Simulation summary

Compound & System & Functional & Remark & Result \\
\hline
an N vacancy with added Cl near the interface of Si3N4 on Si(001) & 0.1 Å into the Si from interface 1 & DFT-r2SCAN & one site in one model; one charge is only metastable; the defect moves or rebonds away from this site; includes a wider rearrangement of the stack; the same calculation in HSE06 missed its lab check & trap energy E$_{T}$ − E$_{V}$ for the +2/0 transition, referenced to the Si valence band -0.14 eV; trap energy E$_{T}$ − E$_{V}$ for the +1/0 transition, referenced to the Si valence band -0.21 eV; trap energy E$_{T}$ − E$_{V}$ for the 0/-1 transition, referenced to the Si valence band 1.72 eV; trap energy E$_{T}$ − E$_{V}$ for the 0/-2 transition, referenced to the Si valence band 1.45 eV \\
missing Si atom close to the HfO$_{2}$/Si(001) heterointerface & 1.7 Å inside the Si from Si/HfO$_{2}$ interface 1 (top (001) face of Si), site with 4 bonds to Si & TASK & one site in one model; the defect moves or rebonds away from this site; includes a wider rearrangement of the stack; not converged with the cell's size; the same calculation in HSE06 missed its lab check & trap energy E$_{T}$ − E$_{V}$ for the +1/0 transition, referenced to the Si valence band 0.30 eV \\
interstitial H near the interfaces of the ZrO$_{2}$/SiO$_{2}$/Si(001) structure & within amorphous SiO$_{2}$, 2.7 Å from interface 3 (second SiO$_{2}$/ZrO$_{2}$ boundary), bonding to 1 O for Q = +1 and to 1 Si for Q = -1 & DFT-HSE06 & one site in one model; not converged with the cell's size; this method missed its lab check & trap energy E$_{T}$ − E$_{V}$ for the +1/-1 transition, referenced to the Si valence band 0.45 eV; thermodynamic transition level (+1/-1), energy below the conduction band minimum of Si 0.67 eV; ε(+1/-1) − E$_{VBM}$, a-ZrO$_{2}$ 3.75 eV; E$_{CBM}$(a-ZrO$_{2}$) − ε(+1/-1) 1.31 eV; ε(+1/-1) − E$_{VBM}$, a-SiO$_{2}$ 4.26 eV; E$_{CBM}$(a-SiO$_{2}$) − ε(+1/-1) 3.21 eV \\
H interstitial near the Si(001) interface with HfSiO$_{4}$ & d = 0.2 Å into a-HfSiO$_{4}$ from interface #1, Si(001) (upper face)/HfSiO$_{4}$, CN = 1 (to Si) for q = +1, CN = 1 (to Si) for q = -1 & DFT-r2SCAN & one site in one model; one charge is only metastable; its rebonding leaves an atom further out short of a bond; not converged with the cell's size; the same calculation in HSE06 missed its lab check & trap energy E$_{T}$ − E$_{V}$ for the +1/0 transition, referenced to the Si valence band 1.60 eV \\
H interstitial near the Si(001) interface with Si$_{2}$N$_{2}$O & 0.5 Å into Si from interface 1, 1 Si bonds at q = +1, 1 Si bonds at q = -1 & DFT-HSE06 & one site in one model; includes a wider rearrangement of the stack; not converged with the cell's size; this method missed its lab check & trap energy E$_{T}$ − E$_{V}$ for the +1/-1 transition, referenced to the Si valence band 0.77 eV; thermodynamic transition level (+1/-1), energy below the conduction band minimum of Si 0.36 eV; ε(+1/-1) − E$_{VBM}$, a-Si$_{2}$N$_{2}$O 2.27 eV; E$_{CBM}$(a-Si$_{2}$N$_{2}$O) − ε(+1/-1) 2.74 eV \\
a regular Si-Si bond with added Cl near the interface of SiO2 on Si(001) (model 3) & 1.6 Å into the Si from interface 1 & DFT-r2SCAN & one site in one model; the passivant doesn't stay bonded at the defect; the defect moves or rebonds away from this site; its depth differs with its charge; the same calculation in HSE06 missed its lab check & trap energy E$_{T}$ − E$_{V}$ for the 0/-1 transition, referenced to the Si valence band 0.47 eV \\
Si dangling bond (backed by two N and one O) with added O near the interface of Si4O5N2 on Si(001) & depth in a-Si$_{4}$O$_{5}$N$_{2}$ = 4.1 Å, relative to interface 1 & TASK & one site in one model; one charge is only metastable; a lower structure may be missing; the passivant also bonds to other atoms; its rebonding leaves an atom further out short of a bond; the same calculation in HSE06 missed its lab check & trap energy E$_{T}$ − E$_{V}$ for the +1/0 transition, referenced to the Si valence band -0.09 eV \\
interstitial H near the interfaces of the Hf$_{0.5}$Zr$_{0.5}$O$_{2}$/SiO$_{2}$/Si(001) structure & 0.7 Å into the amorphous SiO2 from interface 2, the first interface of SiO2 with Hf0.5Zr0.5O2, bonded to 1 O at charge +1, bonded to 1 Hf + 1 Zr at charge -1 & HISS & one site in one model; one charge is only metastable; the H stays a proton, with its electrons on the stack's own atoms; its depth differs with its charge; the same calculation in HSE06 missed its lab check & trap energy E$_{T}$ − E$_{V}$ for the 0/-1 transition, referenced to the Si valence band -0.44 eV \\
H interstitial near the Si(001) interface with Al$_{2}$O$_{3}$ & 0.0 Å into the amorphous Al2O3 from interface 2, the lower (001) face of Si against Al2O3, bonded to 1 Si at charge +1, bonded to 1 Si at charge -1 & TASK & one site in one model; one charge is only metastable; the same calculation in HSE06 missed its lab check & trap energy E$_{T}$ − E$_{V}$ for the +1/-1 transition, referenced to the Si valence band -0.10 eV \\